- O vacancy decorated with 2 F atoms in the interfacial region of orthorhombic Hf0.5Zr0.5O2(100) on amorphous Al2O3, distance from interface 1 into the amorphous Al2O3: 0.0 Å: r²SCAN (remark: one site in one model; one charge is only metastable; the glass itself may hold the carrier; the same calculation in HSE06 missed its lab check) transition level above valence band of orthorhombic Hf0.5Zr0.5O2 (0/-1) 4.55 eV, transition level above valence band of orthorhombic Hf0.5Zr0.5O2 (0/-2) 4.52 eV, transition level above valence band of orthorhombic Hf0.5Zr0.5O2 (-1/-2) 4.50 eV
- oxygen vacancy with an added hydrogen atom near the interface of orthorhombic Hf0.5Zr0.5O2(100) deposited on amorphous SiO2, orthorhombic Hf0.5Zr0.5O2 side, distance to interface 1 = 1.8 Å: TASK (remark: one site in one model; a metastable level in HSE06; the passivant doesn't stay bonded at the defect; a nearby site is lower; a lower state of another sort isn't counted; includes a wider rearrangement of the stack; its depth differs with its charge; the same calculation in HSE06 missed its lab check) transition level above valence band of orthorhombic Hf0.5Zr0.5O2 (+3/+2) 4.05 eV